Computed values

crystal, functional, remark, Allen-Feldman thermal conductivity at 600 K [W/(m·K)]
"tantalum gallium titanium niobium oxide glass (Ga/(Ta+Ga+Ti+Nb) = 0.19, Ti/(Ta+Ga+Ti+Nb) = 0.16, Nb/(Ta+Ga+Ti+Nb) = 0.07)", r2SCAN+rVV10, a learned potential made the glass; this method failed its lab check; its conductivities tend to be low, 0.892
"ZrBaON glass (22.7 at.% Zr, 20.2 at.% Ba, 40 at.% O and 17.1 at.% N)", r2SCAN+rVV10, a learned potential made the glass; this method failed its lab check; its conductivities tend to be low, 0.663